DFT results

r2SCAN with HSE06 band edges predicts that N on O's site in NaY(PO4)F [C2/m] (site 8j at 0.19 0.32 0.65, in the growth that favours it most) has a defect formation enthalpy with the Fermi energy at midgap of 1.51 eV.
DFT (r2SCAN) predicts that gold-197 Mössbauer spectra of intermetallic La3Pd8Au [R3m] has a Mössbauer quadrupole splitting of gold of -0.57 mm/s, an electric field gradient (EFG) Vzz at gold nuclei of -5.38 ×10²¹ V/m² and an asymmetry parameter η of the Au EFG tensor of 0.00.